Formula & Case & Method & Remark & IAO atomic charge of nitrogen in the electronic ground state [e] \\
\hline
Si3N4/GaN (polar faces) & N atom (bonded to 1 N at 1.52 Å, 2 Si at 1.90 to 1.92 Å and 1 Ga at 2.14 Å; 0.0 Å from the defect's centre; 1.4 Å into the amorphous Si3N4 from the interface at the Ga face (0001) of GaN) at an N dangling bond (backed by two Si and one Ga) (charge +1; 1.4 Å into the amorphous Si3N4 from the interface at the Ga face (0001) of GaN) in a stack & HSE06 hybrid DFT & one small model of the interface & -0.63 \\
Si3N4/Al0.25Ga0.75N (polar faces) & N atom (bonded to 2 Si at 1.64 to 1.66 Å with an angle of 152°; 0.0 Å from the defect's centre; 3.5 Å into the amorphous Si3N4 from the interface at the N face (000-1) of Al0.25Ga0.75N) at an N dangling bond (backed by two Si) (charge -1; 3.5 Å into the amorphous Si3N4 from the interface at the N face (000-1) of Al0.25Ga0.75N) in a stack & HSE06 hybrid DFT & one small model of the interface & -1.19 \\
commensurately strained Al0.25Ga0.75N on (0001) GaN & N atom (bonded to 1 H at 1.00 Å and 3 Ga at 1.95 to 1.96 Å; bonded to the added H; 3.8 Å into the GaN from the interface at the N face (000-1) of GaN) at interstitial H (charge +1; 2.8 Å into the GaN from the interface at the N face (000-1) of GaN) in a stack & HSE06 hybrid DFT & one small model of the interface; the alloy is an ordered stand-in & -0.79 \\
SiO2 on the Si3N4 substrate & N atom (bonded to 3 Si at 1.75 to 1.76 Å; 4.8 Å from the defect's centre; 5.0 Å into the amorphous Si3N4 from the other interface) at an N vacancy (charge -3; 6.2 Å into the amorphous Si3N4 from the interface) in a stack & HSE06 hybrid DFT & one small model of the interface; not converged with the cell's size & -1.11 \\